Computed values

crystal; symmetry; method; GH [GPa]; Young's modulus (Voigt–Reuss–Hill average) [GPa]; Poisson's ratio (Voigt–Reuss–Hill average); longitudinal sound velocity vl (polycrystalline) [km/s]; S-wave velocity of the polycrystalline material [km/s]; elastic Debye temperature θD [K]
BaNb2O6; Pbcn; MACE-MPA-0 (machine-learned potential); 36.47; 93.45; 0.281; 4.888; 2.697; 359.5